Calculated properties

formula  symmetry  case  functional  remark  surface energy per unit area [J m-2]
BaNi2Ge  P63/mmc  (10-10) surface, 7.1 Å film  hybrid DFT (HSE06)  doubtful: it includes the strain energy of another functional's geometry  1.12